In3P2Sb in P3m1, (11-20) surface, 4.3 Å film by revPBE => ionization potential 4.97 eV
Sc-Nb-Ga compound ScNbGa$_2$, (110) slab, thickness t ≈ 8 Å by r2SCAN => average DOS within approximately ±0.2 eV of the Fermi level 0.612 states/eV per atom
vanadium selenide (VSe$_2$), two-dimensional (2D) nanosheet by PBEsol => average DOS within approximately ±0.4 eV of the Fermi level 0.625 states/eV per atom
Sb2SeTe2, sheet by LDA (remark: doubtful) => E$_{vac}$ − E$_{CBM}$ 4.70 eV
rhombohedral BiAg$_6$SbSe$_6$ in R3 by PET-OMAD-S+D3(BJ) (machine-learned potential) => G$_H$ 9.97 GPa, VRH Young's modulus 27.23 GPa, Γ-point frequency of the computational cell's topmost phonon branch 218.1 cm⁻¹
MoNbS2Se2 in P-6m2, neutral Se vacancy, 24-atom cell by vdW-DF-C09 => average DOS within approximately ±0.4 eV of the Fermi level 0.319 states/eV per atom
VPd3Ni2Si2Ge in Pm by SevenNet-l3i5 (machine-learned potential) => heat of formation -0.51 eV per atom
(11$\bar{2}$0) rhombohedral InAlSbBi surface in R3m, slab thickness = 9.2 Å by PBE+rVV10L => E$_{vac}$ − E$_{CBM}$ 3.89 eV
(10$\bar{1}$0) trigonal ordered Ta$_{0.5}$Nb$_{0.5}$N surface in P$\bar{3}$m1, slab thickness = 7.5 Å by PBEsol => mean nearest-neighbor separation 2.144 Å, slab thickness between the outermost nuclei 6.257 Å, separation of the closest pair of atoms 2.082 Å
rhombohedral BiSbI$_6$ in R3, two-dimensional (2D) nanosheet, 1L by PBE+D3(BJ) => heat of formation -0.65 eV per atom
(010) beta-AlAgO$_2$ surface, slab thickness = 6.9 Å by r2SCAN => surface energy per unit area 1.57 J/m2
monoclinic ordered Mg$_{0.2}$Zn$_{0.6}$Cd$_{0.2}$O in Cm by SevenNet-l3i5 (machine-learned potential) => heat of formation -1.57 eV per atom